Computed values

| Crystal | Space group | Case | Method | Remark | Result |
|---|---|---|---|---|---|
| (100)-oriented Sc$_{4}$SiPS$_{2}$ surface | #119 | 10.5 Å film | DFT-r2SCAN | doubtful | density of states within about 0.2 eV of the Fermi level 0.261 states/eV per atom |
| (100)-oriented SrPt$_{2}$GaAl surface | #119 | 8.4 Å film | r2SCAN+SOC | - | density of states within about 0.2 eV of the Fermi level 0.441 states/eV per atom |
| (100)-oriented HfFeGe surface | #139 | 5.6 Å film | DFT-PBEsol | - | density of states within about 0.2 eV of the Fermi level 0.709 states/eV per atom; spin polarisation near the Fermi level -17.57 %; largest spin moment on one atom 2.017 μB |
| PdZn5 | Cmmm | - | DFT-r2SCAN | - | density of states within about 0.2 eV of the Fermi level 0.234 states/eV per atom |
| MgPd3Cu2 | P-3m1 | (10-10) surface, 14.7 Å film | DFT-r2SCAN | - | density of states within about 0.2 eV of the Fermi level 0.248 states/eV per atom |
| (110)-oriented Nb$_{3}$SiN surface | #63 | 9.4 Å film | DFT-PBEsol | - | density of states within about 0.2 eV of the Fermi level 0.624 states/eV per atom |
| (11-20)-oriented Au$_{2}$SnBi surface | #187 | 6.7 Å film | HISS | - | density of states within about 0.2 eV of the Fermi level 0.431 states/eV per atom |
| (001)-oriented AuSn$_{2}$ surface | #15 | 4.3 Å film | r2SCAN+SOC | - | density of states within about 0.2 eV of the Fermi level 0.419 states/eV per atom |
| (110)-oriented Nb$_{3}$Au$_{2}$ surface | #139 | 4.8 Å film | DFT-PBEsol | - | density of states within about 0.2 eV of the Fermi level 0.867 states/eV per atom |
| (110)-oriented NbMnRuIr surface | #216 | 8.7 Å film | DFT (LDA) | - | density of states within about 0.2 eV of the Fermi level 0.808 states/eV per atom; spin polarisation near the Fermi level 21.71 %; largest spin moment on one atom 3.515 μB |
| (0001)-oriented Ti$_{6}$Sn$_{2}$O surface | #164 | 18.9 Å film | DFT-HSE06 | - | density of states within about 0.2 eV of the Fermi level 0.578 states/eV per atom |
| (100)-oriented β-tungsten monoboride surface | #63 | 9.5 Å film | r2SCAN+rVV10 | - | density of states within about 0.2 eV of the Fermi level 0.403 states/eV per atom |